At the RPBE on r2SCAN geometries level, Sn substituting for W in amorphous W2C (site-averaged) (remark: not checked against measurements; a learned potential made the glass; only 1 site gave a value; sites were chosen for an easy hop of the host's atom) shows a binding energy to a neighboring W vacancy (positive = attractive) of -0.50 eV.
At the RPBE on r2SCAN geometries level, Li substituting for W in amorphous W36Si14N50 (site-averaged) (remark: not checked against measurements; a learned potential made the glass; only 1 site gave a value; sites were chosen for an easy hop of the host's atom) shows a binding energy to a neighboring W vacancy (positive = attractive) of -0.27 eV and a ΔQ relative to W self-diffusion (ΔEm − Eb, vacancy mechanism, Eb > 0 for attraction) of -0.98 eV.
According to r2SCAN, La substituting for W in amorphous W2C (site-averaged) (remark: not checked against measurements; a learned potential made the glass; some hops differ from the host atom's; only 2 sites gave a value; sites were chosen for an easy hop of the host's atom) has a binding energy to a neighboring W vacancy (positive = attractive) of 1.59 eV.
According to PBEsol on r2SCAN geometries, Au substituting for W in amorphous WSi2 (site-averaged) (remark: not checked against measurements; a learned potential made the glass; some hops differ from the host atom's; sites were chosen for an easy hop of the host's atom) has a binding energy to a neighboring W vacancy (positive = attractive) of 0.46 eV and a ΔQ relative to W self-diffusion (ΔEm − Eb, vacancy mechanism, Eb > 0 for attraction) of -1.79 eV.
According to RPBE on r2SCAN geometries, Sb substituting for W in amorphous W36Si14N50 (site-averaged) (remark: not checked against measurements; a learned potential made the glass; only 1 site gave a value; sites were chosen for an easy hop of the host's atom) has a binding energy to a neighboring W vacancy (positive = attractive) of 0.57 eV and a ΔQ relative to W self-diffusion (ΔEm − Eb, vacancy mechanism, Eb > 0 for attraction) of -0.42 eV.
At the PBEsol on r2SCAN geometries level, V substituting for W in amorphous W50Si20N30 (site-averaged) (remark: not checked against measurements; a learned potential made the glass; sites were chosen for an easy hop of the host's atom) shows a binding energy to a neighboring W vacancy (positive = attractive) of 0.02 eV and a ΔQ relative to W self-diffusion (ΔEm − Eb, vacancy mechanism, Eb > 0 for attraction) of -0.13 eV.